Simulation summary

| formula | symmetry | system | method | remark | result |
|---|---|---|---|---|---|
| hexagonal FeGa2Si | P6_3/mmc | - | PET-OMat-S (machine-learned potential) | - | lowest Γ-point phonon frequency excluding acoustic modes (imaginary reported as negative) 90.14 cm⁻¹ |
| tetragonal Ga2AsBi | I-42d | - | PET-OMAD-S (machine-learned potential) | - | Hill-averaged shear modulus GH 27.14 GPa; aggregate Young's modulus Y (VRH) 68.84 GPa; c11 74.52 GPa; c12 37.20 GPa; c13 37.66 GPa; c33 71.66 GPa |
| antifluorite Rb2O | - | - | GLLB-SC | - | calculated bandgap 5.08 eV |
| orthorhombic GeS | Pnma | -0.8% [001] uniaxial strain | LDA | doubtful: it relaxed to a cell whose proportions differ from the given one's by over 8% | lowest Γ-point phonon frequency excluding acoustic modes (imaginary reported as negative) 53.51 cm⁻¹ |
| Y2InSe | R-3m | - | PET-MAD-S 1.6 (machine-learned potential) | - | c44 56.87 GPa; Hill-averaged Poisson ratio 0.312; aggregate compressional wave velocity VP 4.163 km s⁻¹; transverse wave speed cT in a polycrystalline solid 2.175 km s⁻¹; Debye characteristic temperature from elastic data 242.4 K |
| PH4Br | P4/nmm | +3% shear strain between [100] and [001] | r²SCAN+D3(BJ) | - | lowest Γ-point phonon frequency excluding acoustic modes (imaginary reported as negative) 62.17 cm⁻¹ |
| In2Al2P3Sb | Amm2 | - | r2SCAN | without LO-TO splitting | highest Γ-point phonon frequency 413 cm⁻¹ |
| trigonal SrSc2ZrO6 | P-3m1 | - | PBEsol | - | bulk elastic modulus 150 GPa |